## 4H-KTaO3, under stress-free conditions
HSE06 on r2SCAN+rVV10 geometries results
remark: not checked against measurements; the 4H hexagonal cell's phonons weren't tested
energy relative to perovskite: 490.8 meV per formula unit

## gaseous V(NMe2), name: (dimethylamido)vanadium
binary-encounter-Bethe (BEB) theory on Hartree-Fock orbitals with an ωB97M-V threshold results
remark: not checked against measurements; Hartree-Fock's electronic state may differ from DFT's
total electron impact ionisation cross-section at 50 eV: 11.8 Å²
total electron impact ionisation cross-section at 70 eV: 12.2 Å²
total electron impact ionisation cross-section at 100 eV: 11.8 Å²
total electron impact ionisation cross-section at 200 eV: 9.40 Å²
total electron impact ionisation cross-section at 500 eV: 5.59 Å²
total electron impact ionisation cross-section at 1000 eV: 3.41 Å²

## loss of one N atom from adsorbed CH3C(CH2)(CH3)N to the surface, forming CH3C(CH2)CH3* and N*, on Si-terminated MoSi2(112) in the tetragonal phase
harmonic transition-state theory on RPBE//rev-vdW-DF2 results
remark: the surface itself rearranges
log10(kf/s⁻¹) at 200 °C: 8.4
log10(kf/s⁻¹) at 300 °C: 9.4
log10(kf/s⁻¹) at 400 °C: 10.1
log10 of the reverse rate constant in s⁻¹ at 300 °C, per site at unit coverages: 9.1

## Pd_S point defect in a free-standing Cairo-pentagonal PdS2 monolayer
r2SCAN+rVV10 results
lowest-energy charge state for a mid-gap Fermi level: 0.00 e

## α-Al2O3 (R-3c), interstitial Cu, in its lowest form at each charge
HSE results
remark: the supercell may bias an open shell's anisotropy; not checked against measurements
(+2/+1) charge transition level above the VBM at -1.5% hydrostatic volume change: 2.791 eV
(+2/+1) charge transition level above the VBM at +1.5% hydrostatic volume change: 2.848 eV
defect level E(+2/+1) − Ev, (001) biaxial strain of -2%: 2.791 eV
defect level E(+2/+1) − Ev, (001) biaxial strain of +2%: 2.612 eV
thermodynamic transition level (+2/+1) relative to the valence band maximum, uniaxial stress along [100] giving -1% strain, energetically preferred orientation: 2.835 eV
thermodynamic transition level (+2/+1) relative to the valence band maximum, uniaxial stress along [100] giving +1% strain, energetically preferred orientation: 2.813 eV

## pair of neutral He and Ne atoms in vacuum, lowest-lying state found, rV(r)/(Z_1Z_2) in atomic units
scalar-relativistic r2SCAN results
remark: this method missed its lab check on noble gases' repulsion below 80 eV
screening function of the repulsive pair potential at 2 Å: 0.000916
screening function of the repulsive pair potential at 2.2 Å: 0.000393
screening function of the repulsive pair potential at 2.4 Å: 0.000162

## compacted amorphous SiO2, one CO molecule, passing through a ring of 8 Si and 8 O at one periodic cell's bottleneck, centred 1.67 Å from the nearest atom of the undisturbed structure, closest contact 2.42 Å between C of the gas and O of the glass
PBE0-D3(BJ) on r2SCAN+rVV10 geometries results
remark: not checked against measurements; the glass is a bond-switching model
Ea for permeation (highest transition state on the easiest route through the glass vs. the free gas): 1.67 eV
migration barrier from the lowest-energy site to the highest saddle point on the most favorable path through the glass: 1.84 eV

## CHCCHCHCC adsorbed on Mo(110)
rev-vdW-DF2 results
shortest adsorbate-to-substrate C–Mo bond distance: 2.04 angstrom
max. C-C bond length (adsorbate): 1.46 angstrom
maximum C-H bond length within the adsorbate: 1.10 angstrom

## gaseous SiMe2Et⁺, singlet, cation of: ethyldimethylsilicon
ωB97X-D3(BJ) results
Hirshfeld charge q(Si): 0.70 e
stockholder (Hirshfeld) charge on each methyl ligand: 0.09 e
q_Hirshfeld(Et): 0.12 e

## surface reaction CHCHC_ads → CHC_ads + CH_ads over Ir(211)
harmonic transition-state theory on r2SCAN+rVV10//rev-vdW-DF2 results
remark: the same calculation in rev-vdW-DF2 missed its lab check on barriers
log10(kf/s⁻¹) at 200 °C: -0.8
log10(kf/s⁻¹) at 300 °C: 1.6
log10(kf/s⁻¹) at 400 °C: 3.4
log10 of the reverse rate constant in s⁻¹ at 300 °C, per site at unit coverages: -1.1

## one Ir atom on suspended single-layer 1T-ZrS2 with a closest-spaced pair of V_S, one per face
r2SCAN+rVV10 results
remark: this method missed its lab check; the empty opening is metastable
E_ads at the most favorable site, referenced to the isolated atom, positive for binding: 7.76 eV
ΔETS for atom permeation, referenced to the gas-phase atom: -6.06 eV
energy at the most stable site relative to bulk Ir: -0.18 eV
saddle-point energy for Ir permeation through the sheet, relative to bulk Ir: 1.52 eV
lowest-energy-site energy with respect to an adatom on the pristine monolayer: -2.50 eV
transition-state energy of through-layer migration, adatom on the pristine layer as reference: -0.81 eV

## amorphous indium gallium zinc oxide with an atomic ratio of In:Ga:Zn = 1:1:2, O atom (bonded to 1 In, 1 Ga and 2 Zn at 1.94 to 2.14 Å), pristine structure from quench run 5
r²SCAN results
remark: such values missed their lab check; a learned potential made the glass
¹⁷O NMR quadrupolar coupling parameter C_Q: 2.85 MHz
asymmetry parameter of the nuclear quadrupole interaction: 0.76